{"formula": "clean copper (111) surface", "case": "reaction hexyne → C6H9* + H* (by C-H scission; hexyne = 3-hexyne), surface cell area 0.88 nm², p = 10 Pa", "xc": "transition-state theory on r2SCAN+rVV10", "remark": "this method missed its lab check on sticking probabilities", "Arrhenius activation energy of the reaction from the adsorbed state (250 °C) [eV]": 1.05, "log10 of the prefactor of the reaction from the adsorbed state in s⁻¹ (250 °C)": 13.7, "log10 of the rate constant of the reaction from the adsorbed state in s⁻¹ (250 °C)": 3.6, "log10 of the reverse rate constant in s⁻¹ (250 °C)": 7.1, "log10 of the reaction probability per collision (250 °C)": 0.0}